* NH on S's site in free-standing monolayer 1T-SnS2: r²SCAN+rVV10 (remark: a lower bound, as the guest's own compounds aren't counted; not checked against measurements) neutral formation energy, Sn-rich, with N from N$_{2}$ gas and H from H$_{2}$ gas -0.44 eV, neutral formation energy, S-rich, with N from N$_{2}$ gas and H from H$_{2}$ gas 0.25 eV
* dissociation of adsorbed SiIN(CH$_{3}$)$_{2}$ into adsorbed N(CH$_{3}$)$_{2}$ and SiI on the Si-terminated (112) surface of tetragonal MoSi$_{2}$: optB88-vdW//rev-vdW-DF2 (remark: the same calculation in rev-vdW-DF2 missed its lab check) activation energy from the adsorbed reactant 0.19 eV
* amorphous In-Ga-Zn oxide (In:Ga:Zn = 1:1:2), O atom (bonded to 1 In and 3 Zn; to 2 In and 2 Zn without the defect; 3.05 Å from the defect) at an O vacancy holding two H (charge 0; as two H on metals; the missing O was bonded to 3 In and 1 Zn; nearest metals In at 2.1 Å, Zn at 2.3 Å, In at 2.5 Å, In at 2.6 Å and Zn at 3.4 Å): HSE06 on r²SCAN geometries (remark: such values missed their lab check; a learned potential made the glass; includes a lasting rearrangement of the glass) ¹⁷O quadrupolar coupling constant C_Q -2.86 MHz
* amorphous mixed oxide of indium, gallium and zinc in the atomic proportions 1:3:6, Zn atom (bonded to 3 O; 2.64 Å from the defect) at interstitial H (charge +1; as a hydroxyl; nearest metals Zn at 2.4 Å, Ga at 2.5 Å, Zn at 2.6 Å, Zn at 2.8 Å and Zn at 2.9 Å): r²SCAN (remark: not checked against measurements; a learned potential made the glass; without the cell's charged background, about 0.2 eV higher per unit of positive charge; with the core hole its sign may differ) Zn 1s BE shift (initial state only) vs. mean Zn BE of the defect-free film 0.56 eV, Zn 1s binding energy shift without final-state effects, relative to the same atom in the absence of the defect 0.28 eV
* InGaZnO$_{4}$ in a low-density amorphous state at 4.75 g/cm³, Ga atom (bonded to 4 O; 3.72 Å from the defect) at an O vacancy holding one H (charge -1; as H on metal; the missing O was bonded to 1 In, 1 Ga and 1 Zn; nearest metals In at 2.0 Å, Zn at 2.0 Å, Ga at 2.0 Å, Ga at 3.0 Å and Zn at 3.7 Å): r²SCAN (remark: such values missed their lab check; a learned potential made the glass; it may ionize in a larger cell; metals trap two of the electrons, and in HSE06 such forms are almost never as stable as charge +1) ⁷¹Ga quadrupole coupling constant (C_Q) -13.8 MHz, EFG asymmetry parameter η 0.35
* the gas-phase dissociative ionization e⁻ + SiF(NH3) → SiF⁺ + NH3 + 2 e⁻: r²SCAN-D4//ωB97X-D3(BJ) (remark: not checked against measurements) 0 K thermochemical limit for the reaction 8.46 eV
* low quartz (silicon(IV) oxide), Cu incorporated on the Si sublattice (Cu$_\text{Si}$), lowest formation energy configuration for each q: DD-r²SCAN (remark: a doubtful electronic state; not checked against measurements) defect relaxation volume for q = 0 7.8 Å^3
* R-stacked bilayer MoSe$_{2}$ sliding from the AbA BcB to the AbA CaC configuration, bottom-up stacking notation, uppercase anions: optB86b-vdW (remark: not checked against measurements; sensitive to the choice of valence shells) shear domain wall energy γ$_{DW}$ from the Frenkel-Kontorova model 0.908 eV/nm, FK-model line energy of a tensile stacking boundary 1.451 eV/nm, tensile domain wall width (Frenkel-Kontorova model) 6.05 nm
* aqueous conversion of [ReO3Cl(OH)(H2O)]⁻ (distorted octahedral, singlet) to [ReO3Cl(OH)]⁻ (trigonal bipyramidal, singlet), water gained or lost referenced to the liquid: PBE0-D3(BJ)/SMD//B3LYP-D4 with no outer waters (remark: not checked against measurements) standard Gibbs free energy change at 25 °C -22.1 kJ mol⁻¹
* Si(100)-(2×1) surface made up of H–Si–Si–NH$_{2}$ dimers with all NH$_{2}$ groups on one side of the row, band of the antisymmetric N-H stretch of NH2 bonded to Si (4 modes per cell) at the reacting site before the step N-H* + MoO2Cl2 → N-MoO2Cl* + HCl, 1.2 nm² surface cell: GGA-PBEsol average length of the stretching bonds 1.024 angstrom
* isolated neutral Li–Ne atom pair, zero of energy at infinitely separated atoms, lowest electronic state obtained: scalar-relativistic Hartree-Fock (remark: not checked against measurements) pair interaction energy at an interatomic distance of 0.6 Å 73.63 eV, pair interaction energy at an interatomic distance of 0.7 Å 45.02 eV, pair interaction energy at an interatomic distance of 0.8 Å 27.03 eV, pair interaction energy at an interatomic distance of 0.9 Å 16.17 eV, pair interaction energy at an interatomic distance of 1 Å 9.691 eV, pair interaction energy at an interatomic distance of 1.1 Å 5.834 eV
* a-In-Ga-O (cation ratio In:Ga = 3:1), In atom (bonded to 5 O and 1 H; to 6 O without the defect; 2.05 Å from the defect) at an O vacancy holding two H (charge +2; as one H on metal and a hydroxyl; the missing O was bonded to 2 In and 2 Ga; nearest metals Ga at 2.0 Å, In at 2.2 Å, Ga at 2.2 Å, In at 2.7 Å and Ga at 3.4 Å): LAK on r²SCAN geometries (remark: such values missed their lab check, which had only other elements; a learned potential made the glass) QCC C_Q for In-115 -199 MHz
* wurtzite aluminium nitride (space group P6$_{3}$mc), O-vacancy pair (O$_\text{N}$–V$_\text{N}$), charge -1, spin 1/2, about Cs symmetry, nucleus: Al with 4 N at 1.86 to 1.90 Å, 5.2 Å from the atom with the most spin, mean of 2 alike: PBEsol on HSE06 geometries spin density integrated over the atom's Voronoi cell 0.010 electrons
* reaction cyclo[CCHCHCHCH]* → CHCHCHCHC* on Al/Ni-terminated NiAl(110): harmonic transition-state theory on RPBE//rev-vdW-DF2 lg(k$_{fwd}$/s⁻¹) at 200 °C 0.3, lg(k$_{fwd}$/s⁻¹) at 300 °C 2.5, lg(k$_{fwd}$/s⁻¹) at 400 °C 4.1, log10 of the reverse rate coefficient in s⁻¹ at 300 °C 3.6
* adsorbed CH$_{2}$C(CH$_{2}$)NH$_{2}$ on Al-terminated θ-CuAl$_{2}$(001): optB88-vdW//rev-vdW-DF2 (remark: the same calculation in rev-vdW-DF2 missed its lab check) ΔE$_{form}$ with CH$_{4}$, NH$_{3}$ and H$_{2}$ gases as the energy reference 2.07 eV
* the reaction CHCHCC* → CHCC* + CH* on Ru(10-15): harmonic transition-state theory on r²SCAN+rVV10//rev-vdW-DF2 (remark: the same calculation in rev-vdW-DF2 missed its lab check on barriers) lg(k$_{fwd}$/s⁻¹) at 200 °C 3.0, lg(k$_{fwd}$/s⁻¹) at 300 °C 4.9, lg(k$_{fwd}$/s⁻¹) at 400 °C 6.2, log10 k$_{b}$ (s⁻¹ per site, unit coverages) at 300 °C 0.9
* lutetium-doped Hf$_{0.5}$Zr$_{0.5}$O$_{2}$, monoclinic P21/c polymorph, 12.5% cation-site substitution, 3.12% of O sites vacant as compensation, stress-free, Hf$_{14}$Zr$_{14}$Lu$_{4}$O$_{62}$ SQS supercell, one configuration: LDA (remark: not checked against measurements) pseudocubic short-axis length 5.117 angstrom, intermediate pseudocubic lattice parameter 5.156 angstrom, maximum pseudocubic lattice parameter 5.265 angstrom
* zircon-type ZrSiO$_{4}$, Cu at an interstitial site (Cu$_\text{i}$): HSE (remark: this charge state isn't settled) distance between Cu and its nearest neighbor O in the -2 charge state 2.06 angstrom
* clean Cu(111) surface, reaction [C6H4N3]* + Hf(NMe2)4 → NMe2* + [C6H4N3]Hf(NMe2)3* (Hf(NMe2)4 = tetrakis(dimethylamido)hafnium) at a full inhibitor layer of benzotriazole (bound by benzotriazole → C6H4N3* + ½ H2; 4.7 per nm²), less one molecule per cell,, surface cell area 1.48 nm²: r²SCAN+rVV10 (remark: not checked against measurements) ΔE$_{r}$ for forming the adsorbed products from the non-interacting reactants 0.63 eV
* Cl–Si bond cleavage in adsorbed SiCl on Rh(111), leaving Cl* and Si*: rev-vdW-DF2 (remark: this method missed its lab check) activation energy from the adsorbed reactant 0.75 eV
* single N-for-O substitution in an amorphous oxide with cation composition In:Ga:Zn = 2:1:3, O site whose first coordination shell was In at 2.10, 2.10 and 2.26 Å plus Zn at 2.17 Å: HSE (remark: a learned potential made the glass; not checked against measurements, and a related check on crystals missed; one site in one model) (1-/1+) charge transition level above the VBM 1.76 eV
* a-Ga$_{2}$O$_{3}$, O atom (bonded to 3 Ga; 3.80 Å from the defect) at an O vacancy (charge +2; the missing O was bonded to 3 Ga; nearest metals Ga at 2.4 Å, Ga at 2.4 Å, Ga at 3.0 Å, Ga at 3.2 Å and Ga at 3.5 Å): HSE06 on r²SCAN geometries (remark: such values missed their lab check; a learned potential made the glass; includes a lasting rearrangement of the glass) ¹⁷O quadrupolar coupling constant C_Q 5.73 MHz
* wurtzite ZnO with 33.3% Mg on the cation sublattice, zero stress, one Zn$_{32}$Mg$_{16}$O$_{48}$ special quasirandom structure (SQS), single-domain: LDA (remark: not checked against measurements) C11 214 GPa, C12 128 GPa, C13 115 GPa, C33 206 GPa, C44 42 GPa
* H_i defect in amorphous In-Ga-Zn oxide, cation ratio In:Ga:Zn = 2:2:1, average over samples, Fermi energy at the conduction band bottom, with respect to ½H$_{2}$: HSE06 (relaxed in HSE06) (remark: a learned potential made the glass; not checked against measurements) formation energy of the most favorable site in the +1 charge state -1.04 eV, formation energy at the most stable site in charge state -1 (hydride only at charge -1) 0.53 eV